DFT results

[rev-vdW-DF2] pristine Ni(111), ordered monolayer of the amine C12H27N (R-NH2 → RNH2*, R = dodecyl), molecular coverage 3.85 nm⁻², 1 per periodic cell (remark: this kind of calculation missed its lab check; such tilts were far too large): polar angle of the tail axis measured from the substrate normal = 52 degrees
[LAK on r2SCAN geometries] low-density a-InGaZnO₄ model with ρ = 5.24 g·cm⁻³, O atom (bonded to 1 In, 1 Ga and 1 Zn; 2.60 Å from the defect) at an O vacancy with one H 2.4 Å away (charge -1; as H on metal; the missing O was bonded to 1 Ga and 2 Zn; the metals nearest to the vacant site are Zn at 1.5 Å, Ga at 1.6 Å, Zn at 1.6 Å, Zn at 3.5 Å and Ga at 3.6 Å) (remark: such values missed their lab check; a learned potential made the glass; metals trap two of the electrons, and in HSE06 such forms are almost never as stable as charge +1): C_Q (e²qQ/h) of ¹⁷O = 4.53 MHz
[LAK on r2SCAN geometries] amorphous Ga-Zn oxide (Ga:Zn = 1:5), O atom (bonded to 4 Zn; 3.58 Å from the defect) at an O vacancy (charge 0; the missing O was bonded to 5 Zn; nearest metals Zn at 1.9 Å, Zn at 2.0 Å, Zn at 2.1 Å, Zn at 2.4 Å and Zn at 2.6 Å) (remark: such values missed their lab check; a learned potential made the glass): C_Q (e²qQ/h) of ¹⁷O = -2.56 MHz
[r2SCAN on HSE06 geometries] cubic indium(III) oxide, nitrogen–vacancy complex (N_O–v_In), charge 0, spin 1, on the In site with 6 O at a mean 2.19 Å, about C1 symmetry, nucleus: In with 5 O at 2.12 to 2.16 Å, 3.42 Å from the atom with the most spin (remark: the isotropic part lacks core polarization): Fermi contact hyperfine parameter a of ¹¹⁵In = 34.4 MHz, ¹¹⁵In dipolar hyperfine coupling T (A∥ = A_iso + 2T) = 3.37 MHz
[r2SCAN ΔSCF on r2SCAN+rVV10 geometries] NH₂-, OH- and NH-terminated amorphous Si₂N₂O (1.7, 3.4 and 3.4 per nm², respectively), C atom (bonded to 3 F and C; one of 2 alike) of intact adsorbed hexafluoroacetylacetone (enol), surface coverage 0.85 nm⁻² (remark: its lab check passed, but had no case like this; one small patch, and a learned potential made the glass; the surface is metastable, as it has a lower form; at best metastable, as a reacted form is lower): C 1s binding energy (referenced to the vacuum level of the adsorbate-free surface, calibrated to one measured line) = 297.36 eV
[LDA on r2SCAN+rVV10 geometries] wurtzite-type ZnO(0001) capacitor with N-terminated TiN(111) electrodes at zero bias, 8 cation layers thick, rock-salt TiN strained to match the film, single domain (remark: not checked against measurements; an electrode reconstructed; an interface reacted; a band edge may be pinned at the Fermi level): out-of-plane E-field in the film (negative if depolarizing) = -1.7 MV/cm
[DFT-HSE06] C-type yttria, gold in an interstitial position (Auᵢ), minimum-energy geometry along the jump path (remark: a rival form or path lies close; not checked against measurements): relaxation volume in charge state -1 with the Fermi level at the valence band maximum = 24.5 Å³, relaxation volume for q = -1, E_F at the CBM = 19.9 Å³
[transition-state theory with Eckart tunneling on r2SCAN-D4//ωB97X-D3(BJ)] exchange reaction SiH(CH₃)₃(g) + SiH₄(g) → SiH₂(CH₃)₂(g) + SiH₃CH₃(g) (remark: not checked against measurements): log₁₀ of the rate coefficient in cm³ molecule⁻¹ s⁻¹ at 100 °C in the high-pressure limit = -52.6, log₁₀ of the rate coefficient in cm³ molecule⁻¹ s⁻¹ at 200 °C in the high-pressure limit = -44.3, log₁₀ of the rate coefficient in cm³ molecule⁻¹ s⁻¹ at 300 °C in the high-pressure limit = -38.9, log₁₀ of the rate coefficient in cm³ molecule⁻¹ s⁻¹ at 400 °C in the high-pressure limit = -35.1
[r2SCAN+rVV10//rev-vdW-DF2] atomic H coadsorbed with 7.8 preadsorbed Cl atoms per nm² on Ir(111), surface cell area 1.03 nm² (remark: the same calculation in rev-vdW-DF2 missed its lab check on clean surfaces; the search may have missed a lower arrangement of the layer): E_form (ref. H₂(g)) = -0.21 eV, adsorption energy difference from the bare surface (positive if weaker) = 0.41 eV
[RPBE//rev-vdW-DF2] the reaction SiF3CH3* → CH3* + SiF3* on Ni/Si-terminated NiSi(010) (axes b < a < c) (remark: only an estimate, as no saddle converged; the reactant is unbound in this method, so this means little): E_TS − E_IS, with the adsorbed reactant as initial state = 1.48 eV
[LAK with a full core hole on r2SCAN geometries] amorphous InGaZnO_x (In/Ga/Zn molar ratio 4/1/1), mean spectrum of 8 random O atoms, defect-free, melt-quenched sample 7, broadened by 1 eV, energy scale aligned to the experimental peak of ZnO (remark: such values missed their lab check; a learned potential made the glass): O K-edge onset energy (σ = 0.25 Mb) = 531.55 eV, E_centroid (O K-edge XAS, 528–548 eV) = 538.26 eV, E_peak (O K-edge XAS, peak 1 of 2) = 533.7 eV, O K-edge absorption peak energy (2nd of 2 peaks) = 536.5 eV
[ωB97X-D3(BJ)] transition state of the gas-phase ligand metathesis of SnH₂Cl₂ with AlH₃ yielding SnH₃Cl and AlH₂Cl, singlet reaction channel: absolute value of the imaginary frequency = 163 1/cm, Sn–Al bond length (additional bond between the reactants) = 3.10 Å, Mayer bond order of the additional Sn–Al bond between the two reactants = 0.18, sum of Hirshfeld charges on the atoms of the first reactant = 0.06 e
[rev-vdW-DF2//r2SCAN+rVV10] α-cristobalite SiO₂(101) terminated by 4.9 non-geminal single silanol groups per nm², reaction O-Fe(iPr-amd)* + H2O + H2O → O-Fe(OH)* + HiPr-amd + H2O (co-reactant's ligand exchange; following O-H* + Fe(iPr-amd)2 → O-Fe(iPr-amd)* + HiPr-amd; the grafted Fe is bonded to one O and one OH of the surface; iPr-amd = N,N'-diisopropylacetamidinato), 1.63 nm² surface cell (remark: not checked against measurements): ΔE_coads, both molecules before reaction, negative means bound = -1.24 eV, reaction energy with both reactants and products at infinite separation = 0.57 eV, E_rxn at the most stable site found (separated products vs. separated reactants) = 0.34 eV, energy of reaction from isolated reactants to adsorbed products, before any product desorbs = -1.34 eV, overall ΔE for desorbing the two volatile by-products = 1.91 eV
[DD-RSH-CAM] ordered Ga₀.₅Al₀.₅Sb (P-4m2), palladium replacing gallium (Pd_Ga), ordered alloy: r_min(Pd–Sb), charge state q = 0 = 2.58 Å, off-center displacement of Pd (charge state 0) = 0.10 Å, r_min(Pd–Sb), charge state q = -1 = 2.57 Å, off-center displacement of Pd (charge state -1) = 0.01 Å, r_min(Pd–Sb), charge state q = -2 = 2.58 Å, off-center displacement of Pd (charge state -2) = 0.04 Å
[r2SCAN+rVV10 on rescaled rev-vdW-DF2 geometries] substitutional Ag at the Ti site 3.8 Å below the Si/Ti-terminated Ti₅Si₃(0001) surface (remark: the same calculation in rev-vdW-DF2 missed its lab check on pure metals; the slab may have a lower magnetic state): E_sub (Ag replacing Ti, solid Ag and Ti as references) = 2.34 eV
[r2SCAN on HSE06 geometries] wurtzite aluminum nitride (P6₃mc), technetium replacing aluminum (Tc_Al), charge -2, spin 2, about Cs symmetry, nucleus: Tc with 4 N at 2.13 to 2.28 Å, part of the defect and with the most spin: Voronoi spin population of the atom = 2.863 electrons
[HISS] substitutional nitrogen (N_O) near the interface in an amorphous Al₂O₃-on-In₃GaZn₂O₈ stack, both layers amorphous, 6.9 Å from interface 1 in a-In₃GaZn₂O₈, coordinated by 1 Ga, 1 In and 2 Zn (remark: one site in one model; includes a wider rearrangement of the stack; not converged with the cell's size; the same calculation in HSE06 missed its lab check): effective correlation energy U_eff at charge state +2 = 0.33 eV, effective correlation energy U_eff at charge state +1 = -0.04 eV, effective correlation energy U_eff at charge state 0 = -0.98 eV
[DFT-r2SCAN] amorphous In-Ga-Zn oxide (In:Ga:Zn = 2:1:2), O atom (bonded to 2 In, 1 Ga and 1 Zn; 3.69 Å from the defect) at interstitial H (charge -1; as a hydroxyl; nearest metals Zn at 2.6 Å, In at 2.6 Å, In at 2.9 Å, In at 2.9 Å and In at 3.0 Å) (remark: such values missed their lab check; a learned potential made the glass; it may ionize in a larger cell; metals trap two of the electrons, and in HSE06 such forms are almost never as stable as charge +1): C_Q (e²qQ/h) of ¹⁷O = 1.20 MHz, electric-field-gradient (EFG) asymmetry η = 0.41
[DD-r2SCAN] diamond cubic silicon, gold–nitrogen complex (Au_Si–N_Si), total magnetic moment 1 μB for q = +1 and 2 μB for q = 0 (remark: the spin is unsure; such values missed their lab check): vertical transition energy for radiative electron capture, initial charge state +1 = 0.87 eV, E_abs for electron photoemission to the conduction band from q = 0 (vertical) = 1.08 eV, vertical emission energy for radiative hole capture at charge state 0 = 0.07 eV, vertical absorption energy for exciting a valence band electron to the defect at charge +1 = 0.28 eV
[LAK on r2SCAN geometries] amorphous InGaZnO_x (In/Ga/Zn molar ratio 2/1/3), Zn atom (bonded to 4 O at 1.87 to 2.30 Å), pristine, quenched model 5 (remark: such values missed their lab check; a learned potential made the glass): ⁶⁷Zn NMR quadrupolar coupling parameter C_Q = 37.8 MHz
[DFT (LDA)] perovskite-structured LaLuO₃, (110) thin film at a biaxial misfit strain of -2%, Pnma symmetry, a ≤ b in pseudocubic notation (remark: not checked against measurements): cell parameter a = 4.119 Å, unit-cell dimension b = 4.119 Å, lattice parameter c = 4.022 Å, volume per formula unit = 68.16 Å³, mean interoctahedral B–X–B bond angle = 142.4 degrees, largest deviation of α, β or γ from 90° = 2.6 degrees
[DD-PBE0 on HSE06 geometries] tetragonal germania, technetium replacing germanium (Tc_Ge), charge 0, spin 3/2, about D2h symmetry, nucleus: O with 2 Ge at 1.86 to 1.89 Å and 1 Tc at 1.97 Å, 1.97 Å from the atom with the most spin, mean of 4 alike: isotropic part of the ¹⁷O hyperfine tensor = 0.02 MHz, ¹⁷O dipolar hyperfine coupling T (A∥ = a_iso + 2T) = -3.55 MHz, eQV_zz/h at the ¹⁷O nucleus = 6.77 MHz, Voronoi spin population of the atom = 0.091 electrons
[PBEsol ΔSCF on r2SCAN+rVV10 geometries] hydroxylated β-Ga2O3(010), with 5.8 terminal OH and 5.8 bridging OH per nm², surface Ga atom (bonded to 5 O, and to F of the adsorbate; 1.9 Å below the adsorbate-free surface's top heavy atom; Ga-O 1.88 to 2.07 Å, Ga-adsorbate F 2.14 Å) beside intact adsorbed MoF6, coverage 0.73 per nm² (remark: its lab check passed, but had no case like this; its calibration, in a metal, may not carry over; at best metastable, as a reacted form is lower; a bond of the surface opens): Ga 2p3/2 binding energy (referenced to the vacuum level of the adsorbate-free surface, calibrated to one measured line) = 1122.32 eV
[HISS] interstitial O near SiO₂-covered polar faces of GaN, 0.1 Å from interface 1 on the GaN side, Ga-polar GaN(0001)/SiO₂, bound to 2 Si in the 0 charge state and 2 Ga in the -2 state (remark: one site in one model; shallow levels aren't counted; the defect moves or rebonds away from this site): stable charge state q at E_F = E_V (GaN) = 0.00 e, charge state with the lowest formation energy for E_F at the CBM of GaN = -2 e
[DD-PBE0 on HSE06 geometries] alpha-gallium nitride, silver replacing gallium (Ag_Ga), charge 0, spin 1, about Cs symmetry, nucleus: Ga with 4 N at 1.94 to 1.95 Å, 1.94 Å from the atom with the most spin, mean of 2 alike, the higher in axial coupling's size of 2 such: ⁶⁹Ga nuclear quadrupole coupling eQV_zz/h = 7.62 MHz, Voronoi spin population of the atom = 0.000 electrons
[harmonic transition-state theory on r2SCAN+rVV10//rev-vdW-DF2] fragmentation of adsorbed CH₂NH₂ into CH₂ and NH₂ adspecies on Si-terminated Mo₅Si₃(110) (remark: the same calculation in rev-vdW-DF2 missed its lab check on barriers): log10 of the forward rate constant in s⁻¹ at 200 °C = 2.1, log10 of the forward rate constant in s⁻¹ at 300 °C = 4.0, log10 of the forward rate constant in s⁻¹ at 400 °C = 5.4, log10 of the site-normalized backward rate constant in s⁻¹ at unit coverages, 300 °C = -5.6
[DFT-r2SCAN] amorphous In-Ga-Zn oxide (In:Ga:Zn = 2:3:1), In atom (bonded to 5 O; 3.97 Å from the defect) at interstitial H (charge +1; as a hydroxyl; nearest metals Ga at 2.4 Å, Ga at 2.5 Å, Ga at 2.6 Å, In at 2.8 Å and Zn at 2.8 Å) (remark: such values missed their lab check, which had only other elements; a learned potential made the glass): ¹¹⁵In C_Q = -271 MHz, electric-field-gradient (EFG) asymmetry η = 0.68
[PBEsol on HSE06 geometries] monoclinic zirconium dioxide, aluminum–vacancy complex (Al_Zr–v_O), charge 0, spin 1/2, on the O site with 3 Zr at a mean 2.09 Å, about C1 symmetry, nucleus: Zr with 6 O at 2.04 to 2.29 Å, 3.45 Å from the atom with the most spin (remark: hardly checked against measurements for such a metal; much of the isotropic part may be the PAW potential's error; the isotropic part is numerically unsure by about 3 MHz; the orbital term is left out, and may be large; the isotropic part lacks core polarization): ⁹¹Zr isotropic hyperfine coupling constant = -53.1 MHz
[DFT-r2SCAN] In-Zn-O in the amorphous phase (In:Zn at. ratio 2:1), Zn atom (bonded to 4 O; 2.28 Å from the defect) at an O vacancy with one H 2.7 Å away (charge -1; as H on metal; the missing O was bonded to 3 In and 1 Zn; the metals nearest to the vacant site are In at 1.5 Å, In at 2.1 Å, Zn at 2.2 Å, In at 2.4 Å and In at 3.7 Å) (remark: such values missed their lab check; a learned potential made the glass; it may ionize in a larger cell; metals trap two of the electrons, and in HSE06 such forms are almost never as stable as charge +1; the sign means little, as η is near 1): ⁶⁷Zn NMR quadrupolar coupling parameter C_Q = 13.7 MHz, electric-field-gradient (EFG) asymmetry η = 0.96
[rev-vdW-DF2] gaseous TaC13H31O5, the monomer of Ta2(OiPr)8(OMe)2, from the P-1 structure with 1 formula unit per primitive unit cell: harmonic wavenumber of the lowest-frequency vibrational mode = 8 1/cm
[r2SCAN with semicore states] amorphous InGaZnO_x (In/Ga/Zn molar ratio 1/3/2), O atom (bonded to 1 Ga and 2 Zn at 1.82 to 1.99 Å) (the higher in coupling of 2 such), pristine, quenched model 6 (remark: such values missed their lab check; a learned potential made the glass): C_Q (e²qQ/h) of ¹⁷O = 4.37 MHz
[LAK on r2SCAN geometries] amorphous In-Ga-Zn oxide (In:Ga:Zn = 3:1:2), O atom (neighbours Ga at 1.83 Å (which has 4 O), Zn at 1.90 Å (4 O), In at 2.15 Å (5 O); 3.08 Å from the defect) at interstitial H (charge -1; as H on metal; nearest metals Zn at 1.6 Å, Zn at 1.8 Å, Zn at 3.0 Å, Zn at 3.6 Å and Ga at 3.7 Å) (remark: such values missed their lab check; a learned potential made the glass; usually not the lowest form at this charge; includes a lasting rearrangement of the glass): C_Q (e²qQ/h) of ¹⁷O = 4.95 MHz, electric-field-gradient (EFG) asymmetry η = 0.64